TASK predicts that C7H7ClO4 (P-1, #2) ((010) in-plane biaxial strain of +1.5%) has a computed band gap of 3.48 eV.
r2SCAN meta-GGA gives MoRu4Al3 (Cmmm, #65) (Cmmm ordered phase, 33% dissimilar pairs) a computed band gap of 0.00 eV.
r2SCAN meta-GGA predicts that Sn3Hg3Se2Te4 (C2/m, #12) (C2/m ordered phase, 50% dissimilar pairs) has a computed band gap of 0.00 eV.
DSH gives ordered BaAl0.5Ga0.5SnH (P3m1, #156) a computed band gap of 0.87 eV.
mBJ predicts that MgZnMo2O8 (P2) (+2.25% shear strain between [010] and [001]) has a computed band gap of 3.07 eV.
HSE06 hybrid DFT gives CaZnSiGeN4 (I-4) (+1% biaxial strain in the (001) plane) a computed band gap of 3.56 eV.
DFT (PBEsol) predicts that Pd5Ni4 (Immm) (+2% uniaxial strain along [100]) has a computed band gap of 0.00 eV.
DFT-LDA predicts that HgCd5Se3Te3 (Pm, #6) has a computed band gap of 0.00 eV.